Calculated properties

Compound & Symmetry & System & Method & Remark & Result \\
\hline
Sb2SeTe2 & P2/m & sheet, 1 layer & DFT-LDA & doubtful: it includes the strain energy of another functional's geometry & E$_f$ -0.09 eV/atom \\
AsIn$_3$NSb & Cm & - & PET-OMat-S (machine-learned potential) & - & lowest optical phonon frequency at Γ (imaginary shown as negative) 41.63 cm⁻¹ \\
Co3NiO8 & R-3m & neutral O vacancy (next to 2 Co and 1 Ni), 24-atom cell & r2SCAN+rVV10 & - & net spin magnetisation per cell 6 μB \\
TaNbN & P-3m1 & neutral N vacancy (next to 6 Ta), 24-atom cell & r2SCAN meta-GGA & - & DOS within ~0.4 eV of E$_F$ 0.510 states/eV per atom \\